1. hieratite (K$_{2}$SiF$_{6}$): DFT (r2SCAN) ρ$_{calc}$ 2.82 g/cc, energy relative to competing phases -73 meV/atom, atomization energy per atom 4.69 eV/atom; vs measured: density 2.66 g/cm³ (cubic)
2. tetragonal ZrScF$_{7}$ (P4$_{2}$nm): DFT (r2SCAN) ρ$_{calc}$ 3.58 g/cc, atomization energy per atom 5.88 eV/atom
3. tetragonal Hf$_{3}$Te$_{2}$ (I4/mmm): r2SCAN+rVV10 ρ$_{calc}$ 10.60 g/cc, energy relative to competing phases -30 meV/atom, atomization energy per atom 5.72 eV/atom, electronic DOS g(E$_{F}$) 0.38 per eV per atom
4. trigonal PbO$_{2}$H$_{2}$ (P-3m1): r2SCAN+rVV10 ρ$_{calc}$ 6.38 g/cc, energy relative to competing phases 81 meV/atom; vs measured: PbO2H2 (phase not stated): density 5.69 g/cm³